{"compound": "B2 MnPd", "space_group": "Pm-3m", "system": "+5.4% shear deformation between [110] and [001]", "method": "HSE06", "remark": "not the ground state", "magnetization M [μ_B/atom]": 2.42}
{"compound": "NiCu3", "space_group": "Pm-3m", "system": "in the unit cell of PtCu3", "method": "PBEsol", "magnetization M [μ_B/atom]": 0.00}
{"compound": "TiCrSi3C5", "space_group": "P3m1", "method": "LDA", "magnetization M [μ_B/atom]": 0.20}
{"compound": "MnNi2AuN", "space_group": "P4/mmm", "method": "r2SCAN+rVV10", "magnetization M [μ_B/atom]": 0.84}